{"compound": "adsorbed SiBr3N(CH3)2 on Si-terminated TaSi2(10-12)", "method": "RPBE//rev-vdW-DF2", "remark": "the same calculation in rev-vdW-DF2 missed its lab check", "energy of adsorption (negative = exothermic) [eV]": 0.41, "formation energy relative to CH4(g), NH3(g), SiH4(g), HBr(g) and H2(g) [eV]": 0.34}
{"compound": "dangling bond of Si3≡Si• type near the Si(001)/Al2O3 interface", "system": "0.9 Å into the Si from interface 1, the upper (001) face of Si against Al2O3, total charge 0, reaction: Si-H → bare Si + H in a nearby bond", "method": "r²SCAN + transition-state theory with a kT/h prefactor", "remark": "one path at one site in one model; the same calculation in HSE06 missed its lab check", "log10 of the ZPE-corrected forward rate constant in s⁻¹ at 125 °C": -10.2, "log10 of the ZPE-corrected forward rate constant in s⁻¹ at 400 °C": -0.5}
{"compound": "a-InGaZnO4 obtained at a quenching rate of 270 K ps⁻¹", "system": "O atom (bonded to 2 In and 2 Ga; 2.46 Å from the defect) at an O vacancy holding two H (charge 0; as two H on metals; the missing O was bonded to 2 In and 1 Ga; nearest metals Ga at 1.8 Å, In at 2.3 Å, Zn at 2.8 Å, In at 2.9 Å and Zn at 3.5 Å)", "method": "LAK on r²SCAN geometries", "remark": "such values missed their lab check; a learned potential made the glass; includes a lasting rearrangement of the glass", "C_Q (e²qQ/h) of ¹⁷O [MHz]": 3.51}
{"compound": "Hf0.5Zr0.5O2 in the monoclinic P21/c phase, Sc substituting on 6.25% of cation sites and F on 3.12% of anion sites", "system": "relaxed lattice parameters and positions (zero stress), one Hf15Zr15Sc2O62F2 SQS, no configurational averaging", "method": "PBEsol", "remark": "not checked against measurements", "ΔE relative to the polar Pca2_1 phase [meV per formula unit]": -54.4}
{"compound": "TaC", "space_group": "Fm-3m", "system": "dissolved Ge, Δμi ≤ 0 and vacancy E_f ≥ 0 as the only bounds on the rich limits, no limits from other compounds", "method": "r2SCAN", "remark": "this method missed its lab check", "equilibrium activation energy for diffusion by the C vacancy mechanism, relative to its most stable site (Ta-rich limit) [eV]": 3.73, "activation energy for C-vacancy-mediated diffusion at equilibrium under C-rich conditions, referenced to the most stable site [eV]": 5.62}
{"compound": "gas-phase reaction AlH2(NEt2) → AlH2(NHEt) + C2H4", "method": "ωB97M-V//PBE0-D3(BJ)", "remark": "not checked against measurements", "HTS − H_reactants at 298 K, single step [kJ/mol]": 309.6, "single-step Gibbs free energy barrier at 298 K and 1 bar [kJ/mol]": 308, "single-step Gibbs free energy barrier at 500 K and 1 bar [kJ/mol]": 307, "single-step Gibbs free energy barrier at 700 K and 1 bar [kJ/mol]": 305}
{"compound": "hexagonal GaN", "system": "Ga-site Pt, total magnetic moment 2 μB for q = +1 and 3 μB for q = 0", "method": "DD-r²SCAN", "remark": "such values missed their lab check", "energy released on relaxing charge state +1 from the equilibrium geometry of charge state 0 to its own [eV]": 0.53, "dimensionless Huang–Rhys coupling constant S for the defect relaxing in charge state +1 from its charge 0 geometry": 14, "ħω_eff, charge state q = +1, along the +1/0 configuration coordinate [meV]": 32, "energy released on relaxing charge state 0 from the equilibrium geometry of charge state +1 to its own [eV]": 0.61, "dimensionless Huang–Rhys coupling constant S for the defect relaxing in charge state 0 from its charge +1 geometry": 15, "ħω_eff, charge state q = 0, along the +1/0 configuration coordinate [meV]": 34}
{"compound": "amorphous phase of In-Ga-Zn-O with 5:1:6 cation stoichiometry", "system": "12 O atoms (those within 4 Å of the defect) at an O vacancy (charge +2; the missing O was bonded to 1 In and 3 Zn; nearest metals Zn at 2.0 Å, In at 2.3 Å, Zn at 2.4 Å, Zn at 2.5 Å and In at 3.6 Å)", "method": "r2SCAN", "remark": "not checked against measurements; a learned potential made the glass; without the cell's charged background, about 0.2 eV higher per unit of positive charge", "average O 1s XPS binding-energy shift (initial-state approximation, referenced to the same atoms without the defect) [eV]": 0.35}
{"compound": "Mo", "space_group": "Im-3m", "system": "Sn on Mo's site at the 1/2⟨111⟩ edge dislocation, Burgers vector b = 1/2⟨111⟩, ξ = ⟨112⟩, glide on (110), linear defect density of 1 per 7.7 Å", "method": "PBEsol", "remark": "the same calculation in r2SCAN missed its lab check in other metals", "Eb to the dislocation, positive if attractive [eV]": 1.10}
{"compound": "dissociation step *CHCC → *CHC + *C on the (10-11) facet of Ru", "method": "harmonic transition-state theory on r²SCAN+rVV10//rev-vdW-DF2", "remark": "the same calculation in rev-vdW-DF2 missed its lab check on barriers", "log10 k_fwd (s⁻¹) at 200 °C": 4.2, "log10 k_fwd (s⁻¹) at 300 °C": 5.7, "log10 k_fwd (s⁻¹) at 400 °C": 6.8, "base-10 logarithm of the per-site reverse rate constant in s⁻¹ at 300 °C and unit coverages": -3.3}
{"compound": "Si in place of one W atom in the top plane of the W(110) surface", "method": "r²SCAN+rVV10 on rescaled rev-vdW-DF2 geometries", "remark": "the same calculation in rev-vdW-DF2 missed its lab check on pure metals", "formation energy of substitutional Si on the W site (referenced to the elemental solids) [eV]": -1.24, "energy of the impurity at this site relative to the same kind of site 4.4 Å deep (negative means more stable here) [eV]": -1.78}
{"compound": "Rh/1H-MoS2 monolayer with one upper-face S monovacancy (one Rh atom, no substrate)", "system": "at its adsorption site for approach from above", "method": "r²SCAN+rVV10", "Bader effective charge of Rh, positive for electron loss [e]": -0.08, "μ_Rh (Hirshfeld) [μ_B]": 0.83, "total magnetisation [μ_B]": 1, "minimum Rh–Mo separation [Å]": 2.55}